Computed values

When Ba₂Ni₃O₅ (#71) (using the Ba₂Cu₃O₅ cell parameters) is calculated with r²SCAN, the mean distance to the nearest neighbour is 2.127 Å and the mean distance from the Ni site to its first shell of neighbours is 2.015 Å.